| crystal | symmetry | system | method | remark | defect formation energy [eV] |
|---|---|---|---|---|---|
| Pd6CuZn2 | Fmmm | neutral Cu-on-Pd antisite (next to 2 Cu, 8 Pd and 2 Zn), 27-atom cell, from the pure elements | r2SCAN | - | 0.13 |
| Ti3NbGe8 | C222 | neutral Ge vacancy (next to 5 Ge, 1 Nb and 4 Ti), 24-atom cell, from the pure elements | PBEsol | - | 1.93 |
| MgZnSiO$_4$ | C2/m | neutral vacancy on the Si sublattice, relative to the pure elements, supercell of 28 atoms | HSE06 | doubtful: it includes the strain energy of another functional's geometry | 13.91 |
| Pb$_6$S$_4$SeTe | Cm | neutral vacancy on the Pb sublattice (next to 1 S, 2 Se and 2 Te), relative to the pure elements, supercell of 36 atoms | rVV10 | - | 1.96 |
| C15 ScIr$_2$ | - | neutral vacancy on the Ir sublattice, supercell size: 24 atoms, chemical potential limit: Ir-rich | PBEsol | - | 2.09 |
| Ca$_6$InO$_8$ | Fm$\bar{3}$m | neutral B at an interstitial site, relative to the pure elements, supercell of 30 atoms | PET-MAD-S 1.6 (machine-learned potential) | - | -5.50 |
| La3Pt4Ge4 | Immm | neutral Ge interstitial, 33-atom cell, from the pure elements | PET-OMat-S (machine-learned potential) | - | 1.57 |
| LaNi$_3$GaB | P$\bar{3}$1m | neutral vacancy on the Ga sublattice, relative to the pure elements, supercell of 36 atoms | BEEF-vdW | doubtful: it includes the strain energy of another functional's geometry | 0.84 |
| Nb$_2$IrRh | P4/mmm | neutral antisite Rh on the Ir sublattice, relative to the pure elements, supercell of 32 atoms | HSE06 | doubtful: it includes the strain energy of another functional's geometry | 0.20 |
| CaGaSn | P63/mmc | neutral Ga vacancy, 36-atom cell, from the pure elements | r2SCAN | - | 0.94 |
| Rh$_4$Zn$_3$Sb | I4/mmm | neutral antisite Zn on the Sb sublattice, relative to the pure elements, supercell of 32 atoms | r2SCAN+SOC | - | 0.13 |
| ZrPdSb | Pnma | neutral vacancy on the Pd sublattice, relative to the pure elements, supercell of 24 atoms | OFR2 | doubtful: it includes the strain energy of another functional's geometry | 0.87 |
| Mg$_3$Pb$_3$S$_4$Se$_2$ | C2 | neutral vacancy on the Mg sublattice (next to 2 S and 2 Se), relative to the pure elements, supercell of 36 atoms | PBEsol | - | 3.55 |
| Ag$_2$AlAsS$_4$ | P1 | neutral He at an interstitial site, relative to the pure elements, supercell of 32 atoms | MACE-MPA-0 (machine-learned potential) | - | -0.01 |
| Hf$_3$GeO$_8$ | P2/m | neutral O interstitial, relative to the pure elements, supercell of 24 atoms | r2SCAN+rVV10 | doubtful: it includes the strain energy of another functional's geometry | 1.11 |
| Mg$_2$Cd$_2$S$_3$Se | Cmmm | neutral vacancy on the Cd sublattice, relative to the pure elements, supercell of 32 atoms | HSE06 | doubtful: it includes the strain energy of another functional's geometry | 3.62 |
| Zn$_2$CdTe$_3$ | Cmc2$_1$ | neutral H at an interstitial site, relative to the pure elements, supercell of 36 atoms | r2SCAN | - | 2.02 |
| SrCr$_2$As$_2$ | I4/mmm | neutral H at an interstitial site, relative to the pure elements, supercell of 25 atoms | PET-OMat-S (machine-learned potential) | not the ground state | 0.21 |
| MgRh$_2$Pt | P4/mmm | neutral vacancy on the Pt sublattice, relative to the pure elements, supercell of 32 atoms | PET-OMAD-S (machine-learned potential) | - | 2.37 |
| Y$_2$ScGa$_9$ | P4/mmm | neutral vacancy on the Ga sublattice (site 1 of 4), relative to the pure elements, supercell of 24 atoms | HSE06 | doubtful: it includes the strain energy of another functional's geometry | 0.97 |
| ZrPd5As | P4/mmm | neutral As-on-Pd antisite (12-fold site), 28-atom cell, from the pure elements | PBEsol | - | 1.35 |
| SrRhGe$_3$ | I4mm | neutral antisite Ge on the Rh sublattice, relative to the pure elements, supercell of 25 atoms | optB86b-vdW | doubtful: it includes the strain energy of another functional's geometry | 1.74 |
| Pd5Sn7 | I4mm | neutral Pd vacancy (10-fold site), 36-atom cell, Sn-rich | MACE-MPA-0 (machine-learned potential) | - | 0.22 |
| Ge$_4$Si | I4$_1$/amd | neutral antisite Ge on the Si sublattice, supercell size: 50 atoms, chemical potential limit: Si-rich | r2SCAN | - | -0.05 |